Computed values

amorphous-phase InGaZnO4, O atom (bonded to 1 In, 1 Ga and 1 Zn; to 1 In, 1 Ga and 2 Zn without the defect; 3.15 Å from the defect) at interstitial H (charge -1; as a hydroxyl; nearest metals Zn at 2.4 Å, Zn at 2.4 Å, Zn at 2.4 Å, Zn at 2.9 Å and Zn at 3.0 Å); DFT-r2SCAN (remark: not checked against measurements; a learned potential made the glass; metals trap two of the electrons, and in HSE06 such forms are almost never as stable as charge +1; includes a lasting rearrangement of the glass; without the cell's charged background, about 0.2 eV higher per unit of positive charge; with the core hole its sign may differ); O 1s binding energy shift without final-state effects, relative to the O average in the defect-free film: -0.14 eV; initial-state O 1s core-level binding energy shift relative to the same atom in the defect-free structure: -0.34 eV